First-principles data

At the r2SCAN ΔSCF level, a Ga atom (with a share of the trapped electrons; neighbours O at 1.87, 1.93 and 1.98 Å; nearest metal Zn at 2.39 Å; 4.47 Å from the defect) at interstitial H (charge -1; as a hydroxyl; nearest metals Ga at 2.4 Å, Zn at 2.5 Å, Zn at 2.6 Å, In at 2.7 Å and In at 2.8 Å) in amorphous InGaZnO4 (cooled at 3 K/ps) (remark: not checked against measurements; a learned potential made the glass; metals trap two of the electrons, and in HSE06 such forms are almost never as stable as charge +1; includes a lasting rearrangement of the glass; without the cell's charged background, about 0.2 eV higher per unit of positive charge) shows a core-level Ga 2p binding-energy shift (relative to its element's mean in the defect-free film) of -0.07 eV.
At the r2SCAN ΔSCF level, a Ga atom (with a share of the trapped electrons; neighbours O at 1.81, 1.93 and 1.95 Å; nearest metal Ga at 2.42 Å; 1.34 Å from the defect) at an O vacancy (charge 0; the missing O was bonded to 3 Ga; nearest metals Ga at 1.3 Å, Ga at 1.8 Å, Ga at 1.9 Å, Ga at 3.2 Å and Ga at 3.4 Å) in amorphous Ga$_{2}$O$_{3}$ (a-Ga$_{2}$O$_{3}$) (remark: not checked against measurements; a learned potential made the glass; includes a lasting rearrangement of the glass) shows a core-level Ga 2p binding-energy shift (relative to its element's mean in the defect-free film) of -0.43 eV.